{"compound": "hexagonal Ir₃Fe", "space_group": "P6₃/mmc, No. 194", "method": "AM05", "remark": "not the ground state", "density of states within about 0.4 eV of the Fermi level [states/eV per atom]": 1.137, "spin polarisation near the Fermi level [%]": 38.44, "largest spin moment on one atom [μB]": 2.606}
{"compound": "tetragonal V₂W", "space_group": "I4₁/amd, No. 141", "method": "AM05", "density of states within about 0.4 eV of the Fermi level [states/eV per atom]": 0.655}
{"compound": "monoclinic Ni₃Na₂", "space_group": "C2/m, No. 12", "method": "r2SCAN meta-GGA", "density of states within about 0.4 eV of the Fermi level [states/eV per atom]": 0.616, "spin polarisation near the Fermi level [%]": -56.97, "largest spin moment on one atom [μB]": 0.814}
{"compound": "orthorhombic GaIn₂BSb₃P", "space_group": "Pmm2, No. 25", "method": "r2SCAN meta-GGA", "density of states within about 0.4 eV of the Fermi level [states/eV per atom]": 0.047, "highest zone-centre vibration of the computed cell [cm⁻¹]": 516.9, "energy of mixing from In2GaBSb4 and In2GaBP4 in the Pmm2 structure [meV/atom]": 10.76}
{"compound": "tetragonal Ga₃Al₃Ni₄V₂", "space_group": "I4/mmm, No. 139", "method": "rVV10", "density of states within about 0.4 eV of the Fermi level [states/eV per atom]": 0.548}
{"compound": "orthorhombic Co₆TiZr₂Ge₃", "space_group": "Immm, No. 71", "method": "GGA-PBEsol", "density of states within about 0.4 eV of the Fermi level [states/eV per atom]": 0.528, "spin polarisation near the Fermi level [%]": -7.73, "shear modulus (Hill average) [GPa]": 74.20, "Young's modulus (Hill average) [GPa]": 197.4, "highest zone-centre vibration of the computed cell [cm⁻¹]": 273.2, "largest spin moment on one atom [μB]": 1.030}
{"compound": "W3MoSi2C6", "space_group": "P3m1", "method": "r2SCAN meta-GGA", "density of states within about 0.4 eV of the Fermi level [states/eV per atom]": 0.463}
{"compound": "Hf3ScTi4As4", "space_group": "I4mm", "method": "v2-sregTM", "density of states within about 0.4 eV of the Fermi level [states/eV per atom]": 0.556}
{"compound": "monoclinic CdTl₂Pd₆Pt₃", "space_group": "C2/m, No. 12", "method": "HSE12s", "density of states within about 0.4 eV of the Fermi level [states/eV per atom]": 0.479}
{"compound": "VZn2Al", "space_group": "C2/m", "method": "HSE06 hybrid DFT", "density of states within about 0.4 eV of the Fermi level [states/eV per atom]": 0.231, "highest zone-centre vibration of the computed cell [cm⁻¹]": 340.3}
{"compound": "Pt3RhCu2Al6", "space_group": "I4mm", "system": "+1% biaxial strain in the (001) plane", "method": "N12", "density of states within about 0.4 eV of the Fermi level [states/eV per atom]": 0.351, "energy relative to the unstrained cell [meV/atom]": 0.880, "mean in-plane stress, positive in tension [GPa]": 1.639}
{"compound": "hexagonal Ti₂ZrHf₃N₆", "space_group": "P6̄m2, No. 187", "method": "HSE06 hybrid DFT", "density of states within about 0.4 eV of the Fermi level [states/eV per atom]": 0.216}